Simulation summary

Within r2SCAN molecular dynamics, the recoil ejection of Mo from the surface of monolayer of MoS2, then modified (S replaced by 2 O: 5.7 per nm²) (kick along the outward normal to the Mo atom, which has 3 Mo-S and 3 Mo-O bonds to the surface and lies 3.67 Å below the highest atom, 1.40 nm² cell at 0 K) (remark: not checked against measurements) is found to have an estimated outward kinetic energy of the ejected Mo atom after a recoil of 16.57 eV of 0.74 eV and an estimated outward kinetic energy of the ejected Mo atom after a recoil of 18.71 eV of 3.21 eV.